DFT results

We ran HISS on GeLa₂Li₂Mg₂Si₃ (C2, #5) and found that its N(E) within ~0.2 eV of E_F is 0.320 states/eV per atom. We ran TASK on CGeSi₄ (Imm2, #44) and found that its N(E) within ~0.2 eV of E_F is 0.025 states/eV per atom. When Cu₂MgSr (R3m, #160) (in the unit cell of SrMgZn₂) is calculated with optPBE-vdW, the N(E) within ~0.2 eV of E_F is 0.485 states/eV per atom and the average v_F is 6.332 10⁵ m/s. We ran r2SCAN+rVV10 on AlCu₆Mo (P4/mmm, #123) and found that its N(E) within ~0.2 eV of E_F is 0.352 states/eV per atom. When MoSi2-type Ti2Pd (I4/mmm) is calculated with HSE06, the N(E) within ~0.2 eV of E_F is 0.467 states/eV per atom and the average v_F is 5.651 10⁵ m/s. We ran rev-vdW-DF2 on C₃SiTi₄ (Pmm2, #25) and found that its N(E) within ~0.2 eV of E_F is 0.469 states/eV per atom. When ZrNi2P2 (I4/mmm) (-0.5% biaxial strain in the (100) plane) is calculated with HSE06, the N(E) within ~0.2 eV of E_F is 0.171 states/eV per atom, the elastic strain energy is 0.749 meV/atom and the average in-plane stress (σ_xx + σ_yy)/2 (tensile > 0) is -1.925 GPa. We ran PBEsol on Ga₃NPSb (P3m1, #156) and found that its N(E) within ~0.2 eV of E_F is 0.178 states/eV per atom, its Voigt–Reuss–Hill shear modulus is 32.20 GPa, its VRH-averaged elastic modulus E is 84.63 GPa, its C11 is 115.3 GPa, its C12 is 55.54 GPa and its C13 is 47.22 GPa.